First-principles data

## FeP4 (space group C2221)
r2SCAN with spin-orbit coupling results
VB-edge spin splitting Δv from r2SCAN: 25 meV
r²SCAN spin-splitting energy ΔE at the CBM: 21 meV
valley splitting Δv of the valence band edge at the r²SCAN level: 25 meV

## Ba2YGaTe5 (space group Cmc21)
r2SCAN with spin-orbit coupling results
VB-edge spin splitting Δv from r2SCAN: 3 meV
r2SCAN k-linear spin-splitting coefficient at the VBM: 0.17 eV Å
Rashba-like share of the spin pattern at the top of the valence band (r2SCAN meta-GGA): 100 %
r²SCAN VB-edge uniaxial spin fraction: 54 %
overall single-axis fraction of the VBM spin texture (r2SCAN): 54 %